Benchmark for LaGe (Pnma)

Band gap
- calculated, r²SCAN+SOC: 0.00 eV
- calculated, r²SCAN: 0.00 eV
- calculated, GGA-PBEsol: 0.00 eV
- calculated, LDA: 0.00 eV
- calculated, GGA-PBE: 0.00 eV
- calculated, OFR2: 0.00 eV
- calculated, r²SCAN+rVV10: 0.00 eV
- calculated, HISS: 0.00 eV
- calculated, HSE: 0.00 eV
- calculated, WC: 0.00 eV
- expt.: 0 eV (metallic, no gap)

Resistivity at 300 K
- calculated, r²SCAN: 81.75 μΩ cm
- calculated, GGA-PBEsol: 66.93 μΩ cm
- expt.: 67 μΩ cm (298 K)